Computed values

r2SCAN shifted to the HSE06 gap gives YBi2O4Cl (P4/mmm) a refractive index at 589 nm (across c) of 2.32 and a refractive index at 589 nm (along c) of 2.24.
r2SCAN+rVV10 shifted to the HSE06 gap gives triclinic C<sub>30</sub>H<sub>38</sub>N<sub>4</sub>O<sub>6</sub>S<sub>2</sub> (P-1, no. 2) a refractive index at 589 nm (at 26° from b) of 1.67, a refractive index at 589 nm (at 30° from a) of 1.75 and a refractive index at 589 nm (at 40° from c) of 1.88.
r2SCAN shifted to the HSE06 gap predicts that tetragonal SrAl<sub>2</sub>S<sub>4</sub> (I422, no. 97) has a refractive index at 589 nm (across c) of 2.12 and a refractive index at 589 nm (along c) of 2.19.
r2SCAN+rVV10 shifted to the HSE06 gap predicts that orthorhombic Sr<sub>3</sub>PbBr<sub>8</sub> (C222, no. 21) has a refractive index at 589 nm (along a) of 1.82, a refractive index at 589 nm (along b) of 1.83 and a refractive index at 589 nm (along c) of 1.85.
r2SCAN+rVV10 shifted to the HSE06 gap gives monoclinic Ca<sub>2</sub>AcPaP<sub>4</sub> (P2/m, no. 10) a refractive index at 589 nm (nearly perpendicular to the bc plane) of 2.96, a refractive index at 589 nm (along b) of 3.54 and a refractive index at 589 nm (at 4° from c) of 3.89.
r2SCAN+U shifted to the HSE06 gap predicts that orthorhombic ZnNiPdO<sub>4</sub> (Imma, no. 74) has a refractive index at 589 nm (along a) of 2.74, a refractive index at 589 nm (along b) of 2.94 and a refractive index at 589 nm (along c) of 2.92.
r2SCAN+rVV10 shifted to the HSE06 gap gives Na3PmBi2Te6 (C2/m) a refractive index at 589 nm (perpendicular to the ab plane) of 3.54, a refractive index at 589 nm (along b) of 4.25 and a refractive index at 589 nm (along a) of 4.26.
r2SCAN shifted to the HSE06 gap gives orthorhombic Ra<sub>2</sub>PdO<sub>3</sub> (Immm, no. 71) a refractive index at 589 nm (along a) of 2.13, a refractive index at 589 nm (along b) of 2.40 and a refractive index at 589 nm (along c) of 2.45.
r2SCAN shifted to the HSE06 gap predicts that trigonal NaSrInF<sub>6</sub> (P-31c, no. 163) has a refractive index at 589 nm (across c) of 1.42 and a refractive index at 589 nm (along c) of 1.41.
r2SCAN shifted to the HSE06 gap gives rhombohedral CmAlH<sub>6</sub> (R-3m, no. 166) a refractive index at 589 nm (across c) of 2.64 and a refractive index at 589 nm (along c) of 2.60.
r2SCAN+U+rVV10 shifted to the HSE06 gap predicts that CsCuMnBr6 (P1) has a refractive index at 589 nm (at 20° from b) of 2.06, a refractive index at 589 nm (at 50° from c) of 2.75 and a refractive index at 589 nm (at 44° from c) of 2.66.
r2SCAN shifted to the HSE06 gap gives LaBSe3 (P21/c) a refractive index at 589 nm (at 42° from c) of 2.79, a refractive index at 589 nm (along b) of 3.20 and a refractive index at 589 nm (at 16° from a) of 3.62.
r2SCAN+rVV10 shifted to the HSE06 gap gives triclinic C<sub>13</sub>H<sub>15</sub>ClO<sub>7</sub> (P1, no. 1) a refractive index at 589 nm (at 52° from a) of 1.57, a refractive index at 589 nm (at 38° from c) of 1.88 and a refractive index at 589 nm (at 51° from a) of 2.14.
r2SCAN shifted to the HSE06 gap gives monoclinic Rb<sub>2</sub>PbSi<sub>2</sub>O<sub>7</sub> (C2/c, no. 15) a refractive index at 589 nm (at 38° from a) of 1.78, a refractive index at 589 nm (along b) of 1.80 and a refractive index at 589 nm (at 22° from c) of 1.80.
r2SCAN+rVV10 shifted to the HSE06 gap predicts that CaMgGeCl6 (P42nm) has a refractive index at 589 nm (across c) of 1.93 and a refractive index at 589 nm (along c) of 1.96.
r2SCAN shifted to the HSE06 gap predicts that trigonal KNaCu<sub>2</sub>Se<sub>2</sub> (P-3m1, no. 164) has a refractive index at 589 nm (across c) of 2.80 and a refractive index at 589 nm (along c) of 2.19.